Simulation summary

Task: estimate the PBEsol result for CsRbAl2As2O7 [Imm2].
Answer: effective mass of electrons 1.17 m_e

Q: What does PBEsol give for a neutral S antisite on the Mo site in a sheet of MoW$_2$S$_6$ (periodic cell with 36 atoms)?
A: The IP is 5.35 eV.